First-principles data

Calculations on half-Heusler MnNiSb (space group F-43m) with r2SCAN yield an ε1 at 633 nm of 7.9 and an imaginary part of the dielectric constant at a wavelength of 633 nm of 9.8.
Calculations on BaPd2Sr2 (space group Cmc21) with r²SCAN+rVV10 yield an ε1 at 633 nm of -2.2 and an imaginary part of the dielectric constant at a wavelength of 633 nm of 9.9.
With r2SCAN, we obtain for Ga2Hf (space group Imma) an ε1 at 633 nm of 6.8 and an imaginary part of the dielectric constant at a wavelength of 633 nm of 27.
With r2SCAN, we obtain for AlPtRuSc (space group F-43m) an ε1 at 633 nm of -2.9 and an imaginary part of the dielectric constant at a wavelength of 633 nm of 16.
Calculations on PdAuZn6 (space group C2/m) with r2SCAN yield an ε1 at 633 nm of -17 and an imaginary part of the dielectric constant at a wavelength of 633 nm of 22.
With r2SCAN, we obtain for NaTl-type LiZn an ε1 at 633 nm of -16 and an imaginary part of the dielectric constant at a wavelength of 633 nm of 3.0.
With r2SCAN, we obtain for In2NiZr (space group Cmcm) an ε1 at 633 nm of 2.1 and an imaginary part of the dielectric constant at a wavelength of 633 nm of 20.
With r2SCAN, we obtain for Al4Cu3Pd (space group P4/mmm) an ε1 at 633 nm of -12 and an imaginary part of the dielectric constant at a wavelength of 633 nm of 31.
Calculations on Ge2IrRhSr (space group P4/nmm) with r2SCAN yield an ε1 at 633 nm of -6.9 and an imaginary part of the dielectric constant at a wavelength of 633 nm of 14.
Calculations on Eu2Ru2O7 (space group Fd-3m) with r2SCAN yield an ε1 at 633 nm of 6.1 and an imaginary part of the dielectric constant at a wavelength of 633 nm of 4.8.
With r2SCAN, we obtain for Pd9SbSn2 (space group P4/mmm) an ε1 at 633 nm of -10 and an imaginary part of the dielectric constant at a wavelength of 633 nm of 35.
Calculations on IrPtRh2 (space group P4/mmm) with r2SCAN yield an ε1 at 633 nm of -33 and an imaginary part of the dielectric constant at a wavelength of 633 nm of 32.
With r2SCAN, we obtain for LaPt4Zn (space group P-6m2) an ε1 at 633 nm of -2.2 and an imaginary part of the dielectric constant at a wavelength of 633 nm of 21.
With r2SCAN, we obtain for Zr10In3Sb3 (space group P-62m) an ε1 at 633 nm of 2.3 and an imaginary part of the dielectric constant at a wavelength of 633 nm of 22.
Calculations on PdZn3 (space group I4/mmm) with r2SCAN yield an ε1 at 633 nm of -7.0 and an imaginary part of the dielectric constant at a wavelength of 633 nm of 17.
With r2SCAN, we obtain for Au6CaGe2 (space group P4/mmm) an ε1 at 633 nm of -7.4 and an imaginary part of the dielectric constant at a wavelength of 633 nm of 20.
With r2SCAN, we obtain for Ir3Y3Zn (space group Cmcm) an ε1 at 633 nm of -1.6 and an imaginary part of the dielectric constant at a wavelength of 633 nm of 18.
Calculations on AsLaRu2Si (space group I4mm) with r2SCAN yield an ε1 at 633 nm of 9.0 and an imaginary part of the dielectric constant at a wavelength of 633 nm of 13.
Calculations on PdSY2 (space group Cmcm) with r2SCAN yield an ε1 at 633 nm of -0.82 and an imaginary part of the dielectric constant at a wavelength of 633 nm of 12.
With r2SCAN, we obtain for MgCuGa2 (space group R3m) an ε1 at 633 nm of -11 and an imaginary part of the dielectric constant at a wavelength of 633 nm of 28.
With r2SCAN, we obtain for Ag4GaZn7 (space group P-3m1) an ε1 at 633 nm of -27 and an imaginary part of the dielectric constant at a wavelength of 633 nm of 18.
With r2SCAN, we obtain for Au5Ta (space group P4/mmm) an ε1 at 633 nm of -13 and an imaginary part of the dielectric constant at a wavelength of 633 nm of 12.
With r2SCAN, we obtain for Y3Rh9Sn3As2 (space group P-62m) an ε1 at 633 nm of 0.60 and an imaginary part of the dielectric constant at a wavelength of 633 nm of 18.
With r2SCAN, we obtain for C15 Co2Nb an ε1 at 633 nm of -1.3 and an imaginary part of the dielectric constant at a wavelength of 633 nm of 28.
Calculations on CoGa2Se4 (space group P-3m1) with r²SCAN+rVV10 yield an ε1 at 633 nm of 9.6 and an imaginary part of the dielectric constant at a wavelength of 633 nm of 3.1.
With r2SCAN, we obtain for AgAu3In (space group P21/m) an ε1 at 633 nm of -18 and an imaginary part of the dielectric constant at a wavelength of 633 nm of 9.3.
Calculations on AgAl2Ga (space group C2/c) with r2SCAN yield an ε1 at 633 nm of -27 and an imaginary part of the dielectric constant at a wavelength of 633 nm of 28.
Calculations on LiNiCo2F8 (space group Cmmm) with r²SCAN+U yield an ε1 at 633 nm of 2.4 and an imaginary part of the dielectric constant at a wavelength of 633 nm of 0.43.
Calculations on Pd3Si5Sr2 (space group Ibam) with r2SCAN yield an ε1 at 633 nm of -4.8 and an imaginary part of the dielectric constant at a wavelength of 633 nm of 13.
Calculations on NiSiZr2 (space group Amm2) with r2SCAN yield an ε1 at 633 nm of -3.5 and an imaginary part of the dielectric constant at a wavelength of 633 nm of 22.
Calculations on InPd7Sn2 (space group I4/mmm) with r2SCAN yield an ε1 at 633 nm of -9.1 and an imaginary part of the dielectric constant at a wavelength of 633 nm of 19.
With r2SCAN, we obtain for HfZr2 (space group Cmcm) an ε1 at 633 nm of -0.61 and an imaginary part of the dielectric constant at a wavelength of 633 nm of 28.